{"compound": "Cl₈Pb₂Sn", "space_group": "C2/m", "method": "r2SCAN+rVV10 shifted to the HSE06 gap", "E_onset (direct absorption, α = 1/μm) [eV]": 3.48, "calculated onset–gap separation (E_onset − E_gap) [eV]": 0.03, "E_onset (direct absorption, α = 10/μm) [eV]": 3.80, "direct absorption coefficient at 589 nm [per μm]": 0.00, "η_max of an ideal 0.5 μm thick solar cell (direct transitions only) [%]": 1.4}